Simulation summary

With DFT-PBEsol, we obtain for orthorhombic cadmium orthostannate (+0.75% uniaxial strain parallel to [001]) a calculated Eg (direct) of 0.504 eV.
Calculations on tetragonal Cu4TiTe4 (copper titanium telluride) [I-42m, tetragonal] with DFT-HSE06 yield a calculated Eg (direct) of 1.839 eV.
With r2SCAN+SOC, we obtain for Au4SnSiS6 [Cm] a calculated Eg (direct) of 1.281 eV.
Calculations on orthorhombic YIn2AlN4 (yttrium indium aluminum nitride) [Cmmm, orthorhombic] with DFT-r2SCAN yield a calculated Eg (direct) of 0.901 eV.
With DFT-HSE06, we obtain for orthorhombic gallium(III) oxide [Pbcn, orthorhombic] (+2% equibiaxial strain in (100), other strain components zero) a calculated Eg (direct) of 3.979 eV. In experiments on unstrained Ga2O3 (β, monoclinic, C2/m), the smallest direct gap is 4.76 eV.
With SCAN, we obtain for rhombohedral CsCu2BiCl6 (cesium copper bismuth chloride) [R-3, rhombohedral] (P = 1 GPa) a calculated Eg (direct) of 2.251 eV.
Calculations on tetragonal AuIn3P2Te2 [P-4m2, tetragonal] with DFT-HSE06 yield a calculated Eg (direct) of 0.176 eV.
Calculations on Te2Se [P63mc] (at 6 GPa) with rVV10 (remark: doubtful: the gap is so narrow that the bands may be crossed or inverted) yield a calculated Eg (direct) of 0.258 eV.
With PBEsol+SOC, we obtain for cubic Ba4Po3S [Pm-3m, cubic] a calculated Eg (direct) of 0.737 eV.
With HISS+SOC, we obtain for Mg2Nb2Se7 [C2/m] a calculated Eg (direct) of 1.183 eV and a directional harmonic mean hole mass ⟨1/mh*⟩⁻¹ of 0.478 m_e.
With DFT-HSE06, we obtain for tetragonal CaMg2NP [P4/mmm, tetragonal] a calculated Eg (direct) of 0.907 eV.
Calculations on trigonal ordered Ge0.75Si0.25 [P3m1, trigonal] with DFT-r2SCAN yield a calculated Eg (direct) of 0.322 eV.
Calculations on rhombohedral Pb3SnSe3Te [R3m, rhombohedral] with B1WC yield a calculated Eg (direct) of 0.762 eV.
Calculations on orthorhombic Cs2TlCl3 (cesium thallium chloride) [Immm, orthorhombic] ((001) biaxial strain, ε = +0.75%) with WC yield a calculated Eg (direct) of 4.052 eV.
With MS-B86bl, we obtain for InAl4NAs4 [Imm2] a calculated Eg (direct) of 0.817 eV.
Calculations on zinc(II) selenide ([001] axis strained by +3%, remaining dimensions unchanged) with evGW0@PBEsol yield a calculated Eg (direct) of 2.333 eV. In experiments on unstrained ZnSe (zincblende, F-43m), the band gap is 2.7 eV (298 K).